We ran r2SCAN+rVV10 on C15H12N2OS in P-1 and found that its closest H–O contact distance is 1.02 Å, its closest C–H contact distance is 1.08 Å, its closest C–N contact distance is 1.31 Å, its closest C–O contact distance is 1.33 Å, its shortest C–C distance is 1.37 Å and its closest C–S contact distance is 1.72 Å.

We ran DFT-r2SCAN on CuF8Hg2 in C2/m and found that its closest Cu–F contact distance is 1.80 Å and its closest Hg–F contact distance is 2.18 Å.

We ran r2SCAN+rVV10 on ClCuF in Pmmn and found that its closest Cu–F contact distance is 2.03 Å and its closest Cu–Cl contact distance is 2.21 Å.

We ran r2SCAN+rVV10 on C6H15BrN3NaO3 in P31c and found that its closest O–H contact distance is 0.98 Å, its closest N–H contact distance is 1.02 Å, its closest C–H contact distance is 1.10 Å, its closest H–Br contact distance is 2.28 Å and its closest Na–O contact distance is 2.39 Å.

When ordered Cs0.5RbLi0.5O in Pnnm is calculated with r2SCAN+rVV10, the closest Li–O contact distance is 1.76 Å, the closest Rb–O contact distance is 2.79 Å and the closest Cs–O contact distance is 3.25 Å.

When MgScSe2 in P-3m1 is calculated with DFT-r2SCAN, the closest Sc–Se contact distance is 2.69 Å and the closest Mg–Se contact distance is 2.73 Å.

We ran DFT-r2SCAN on CuGeHf in I4/mmm and found that its closest Cu–Ge contact distance is 2.54 Å and its closest Hf–Ge contact distance is 2.72 Å.

When GdO6Sr2U in Fm-3m is calculated with r2SCAN+U, the closest U–O contact distance is 2.13 Å, the closest Gd–O contact distance is 2.23 Å and the closest Sr–O contact distance is 3.08 Å.

We ran DFT-r2SCAN on CaIn3Pd in Pnma and found that its closest Pd–In contact distance is 2.68 Å and its closest Ca–Pd contact distance is 3.24 Å.

We ran DFT-r2SCAN on InLa2Pt9 in Cmmm and found that its closest Pt–In contact distance is 2.72 Å, its shortest Pt–Pt distance is 2.72 Å and its closest La–Pt contact distance is 3.09 Å.

We ran DFT-r2SCAN on HfTiAu6 in Pmm2 and found that its shortest Au–Au distance is 2.79 Å, its closest Ti–Au contact distance is 2.83 Å and its closest Hf–Au contact distance is 2.86 Å.

When Pd2SnSr5 in I4/mcm is calculated with DFT-r2SCAN, the shortest Pd–Pd distance is 2.80 Å, the closest Sr–Pd contact distance is 3.23 Å and the closest Sr–Sn contact distance is 3.55 Å.